We ran r2SCAN meta-GGA on Cr₃Mo (Fm3̄m) and found that its states at the Fermi level per eV per atom of its element (Mo 4d) is 0.17 and its states at the Fermi level per eV per atom of its element (Cr 3d) is 0.16.
We ran r2SCAN meta-GGA on AlNiON (P4/nmm) and found that its states at the Fermi level per eV per atom of its element (Ni 3d) is 0.31, its states at the Fermi level per eV per atom of its element (Al 3p) is 0.023, its states at the Fermi level per eV per atom of its element (O 2p) is 0.001 and its states at the Fermi level per eV per atom of its element (N 2p) is 0.24.
We ran r2SCAN meta-GGA on ZnHf (Pm3̄m) and found that its states at the Fermi level per eV per atom of its element (Hf 5d) is 0.38 and its states at the Fermi level per eV per atom of its element (Zn 3d) is 0.007.
We ran r2SCAN meta-GGA on MgSc₃N (Pm) and found that its states at the Fermi level per eV per atom of its element (Sc 3d) is 0.81 and its states at the Fermi level per eV per atom of its element (N 2p) is 0.044.
We ran r2SCAN meta-GGA on NpAcPO₂ (Cmcm) and found that its states at the Fermi level per eV per atom of its element (Ac 6d) is 0.001, its states at the Fermi level per eV per atom of its element (Ac 5f) is 0.001, its states at the Fermi level per eV per atom of its element (Np 6d) is 0.014, its states at the Fermi level per eV per atom of its element (Np 5f) is 0.013, its states at the Fermi level per eV per atom of its element (P 3p) is 0.004 and its states at the Fermi level per eV per atom of its element (O 2p) is 0.00.
When InAg₂MgBa (I4̄m2) is calculated with r2SCAN meta-GGA, the states at the Fermi level per eV per atom of its element (Ba 5d) is 0.75, the states at the Fermi level per eV per atom of its element (Ag 4d) is 0.052, the states at the Fermi level per eV per atom of its element (In 5s) is 0.061 and the states at the Fermi level per eV per atom of its element (In 5p) is 1.02.
When Zn₂Ir₂Mo (Cmmm) is calculated with r2SCAN meta-GGA, the states at the Fermi level per eV per atom of its element (Mo 4d) is 0.67, the states at the Fermi level per eV per atom of its element (Ir 5d) is 0.45 and the states at the Fermi level per eV per atom of its element (Zn 3d) is 0.008.
We ran r2SCAN meta-GGA on IrRu₅ (Cm) and found that its states at the Fermi level per eV per atom of its element (Ru 4d) is 0.74 and its states at the Fermi level per eV per atom of its element (Ir 5d) is 0.58.
When Al₄GaAg₃Ca₂ (P4̄m2) is calculated with r2SCAN meta-GGA, the states at the Fermi level per eV per atom of its element (Ca 3d) is 0.43, the states at the Fermi level per eV per atom of its element (Ag 4d) is 0.072, the states at the Fermi level per eV per atom of its element (Ga 4s) is 0.036, the states at the Fermi level per eV per atom of its element (Ga 4p) is 0.32 and the states at the Fermi level per eV per atom of its element (Al 3p) is 0.54.
We ran r2SCAN meta-GGA on Bi₃Pd₁₂La (P4/mmm) and found that its states at the Fermi level per eV per atom of its element (La 5d) is 0.20, its states at the Fermi level per eV per atom of its element (La 4f) is 0.028, its states at the Fermi level per eV per atom of its element (Pd 4d) is 0.32, its states at the Fermi level per eV per atom of its element (Bi 6s) is 0.038 and its states at the Fermi level per eV per atom of its element (Bi 6p) is 0.70.
When AlY (Pbcm) is calculated with r2SCAN meta-GGA, the states at the Fermi level per eV per atom of its element (Y 4d) is 0.83 and the states at the Fermi level per eV per atom of its element (Al 3p) is 0.21.
When Ru₃CrTa₆ (P2₁/m) is calculated with r2SCAN meta-GGA, the states at the Fermi level per eV per atom of its element (Ta 5d) is 0.25, the states at the Fermi level per eV per atom of its element (Cr 3d) is 0.51 and the states at the Fermi level per eV per atom of its element (Ru 4d) is 0.23.
We ran r2SCAN meta-GGA on Hf₃PN₆ (Cmc2₁) and found that its states at the Fermi level per eV per atom of its element (Hf 5d) is 0.033, its states at the Fermi level per eV per atom of its element (P 3p) is 0.003 and its states at the Fermi level per eV per atom of its element (N 2p) is 0.12.
We ran r2SCAN meta-GGA on AuCaSr₂ (Pnma) and found that its states at the Fermi level per eV per atom of its element (Sr 4d) is 0.86, its states at the Fermi level per eV per atom of its element (Ca 3d) is 0.50 and its states at the Fermi level per eV per atom of its element (Au 5d) is 0.038.
We ran r2SCAN meta-GGA on Sn₂IrLa₃ (Pnma) and found that its states at the Fermi level per eV per atom of its element (La 5d) is 0.21, its states at the Fermi level per eV per atom of its element (La 4f) is 0.028, its states at the Fermi level per eV per atom of its element (Ir 5d) is 0.10, its states at the Fermi level per eV per atom of its element (Sn 5s) is 0.005 and its states at the Fermi level per eV per atom of its element (Sn 5p) is 0.14.
When Ga₂CuCr (P4/mmm) is calculated with r2SCAN meta-GGA, the states at the Fermi level per eV per atom of its element (Cr 3d) is 0.64, the states at the Fermi level per eV per atom of its element (Cu 3d) is 0.10, the states at the Fermi level per eV per atom of its element (Ga 4s) is 0.038 and the states at the Fermi level per eV per atom of its element (Ga 4p) is 0.22.
We ran r2SCAN meta-GGA on CoMgGe (P4/nmm) and found that its states at the Fermi level per eV per atom of its element (Co 3d) is 0.61, its states at the Fermi level per eV per atom of its element (Ge 4s) is 0.045 and its states at the Fermi level per eV per atom of its element (Ge 4p) is 0.37.
When Pd7Pt3Cu2 (P2/m) is calculated with r2SCAN meta-GGA, the states at the Fermi level per eV per atom of its element (Pd 4d) is 1.25, the states at the Fermi level per eV per atom of its element (Pt 5d) is 1.46 and the states at the Fermi level per eV per atom of its element (Cu 3d) is 0.30.
When AuNiNbTi (P4mm) is calculated with r2SCAN meta-GGA, the states at the Fermi level per eV per atom of its element (Ti 3d) is 0.57, the states at the Fermi level per eV per atom of its element (Nb 4d) is 0.53, the states at the Fermi level per eV per atom of its element (Ni 3d) is 0.31 and the states at the Fermi level per eV per atom of its element (Au 5d) is 0.050.
When GaInZn (C2/m) is calculated with r2SCAN meta-GGA, the states at the Fermi level per eV per atom of its element (Zn 3d) is 0.011, the states at the Fermi level per eV per atom of its element (In 5s) is 0.13, the states at the Fermi level per eV per atom of its element (In 5p) is 0.29, the states at the Fermi level per eV per atom of its element (Ga 4s) is 0.11 and the states at the Fermi level per eV per atom of its element (Ga 4p) is 0.28.
When Bi₂PtSc₆ (P6̄2m) is calculated with r2SCAN meta-GGA, the states at the Fermi level per eV per atom of its element (Sc 3d) is 0.85, the states at the Fermi level per eV per atom of its element (Pt 5d) is 0.15, the states at the Fermi level per eV per atom of its element (Bi 6s) is 0.008 and the states at the Fermi level per eV per atom of its element (Bi 6p) is 0.055.
We ran r2SCAN meta-GGA on K3Au5Tl (Imma) and found that its states at the Fermi level per eV per atom of its element (Au 5d) is 0.074, its states at the Fermi level per eV per atom of its element (Tl 6s) is 0.061 and its states at the Fermi level per eV per atom of its element (Tl 6p) is 0.44.
We ran r2SCAN meta-GGA on Al₅Co₆Mn (Cmmm) and found that its states at the Fermi level per eV per atom of its element (Mn 3d) is 0.45, its states at the Fermi level per eV per atom of its element (Co 3d) is 0.48 and its states at the Fermi level per eV per atom of its element (Al 3p) is 0.13.
We ran r2SCAN meta-GGA on AlNi₂Y₂ (C2/c) and found that its states at the Fermi level per eV per atom of its element (Y 4d) is 0.82, its states at the Fermi level per eV per atom of its element (Ni 3d) is 0.48 and its states at the Fermi level per eV per atom of its element (Al 3p) is 0.69.